Computed values

Q: What does r²SCAN shifted to the HSE06 gap + SOC give for orthorhombic Lu<sub>2</sub>PbSe<sub>4</sub> (#62)?
A: The n<sub>∞</sub> is 2.91, the clamped-ion dielectric permittivity ε(∞) is 8.46, the index of refraction n for 589 nm light is 3.29, the Δn(λ → ∞) is 0.022, the birefringence value (Δn) at λ = 589 nm is 0.027 and the direct absorption onset at α = 1 μm⁻¹ is 2.45 eV.

Q: What does r²SCAN+rVV10 shifted to the HSE06 gap give for hcp Ar (P63/mmc)?
A: The n<sub>∞</sub> is 1.36, the clamped-ion dielectric permittivity ε(∞) is 1.86, the index of refraction n for 589 nm light is 1.37, the Δn(λ → ∞) is 0.000, the birefringence value (Δn) at λ = 589 nm is 0.000 and the Abbe no. is 100.
Measurements on Ar (solid, Fm-3m) find a refractive index of 1.29 (at 488 nm, 60 K) and an electronic permittivity of 1.67.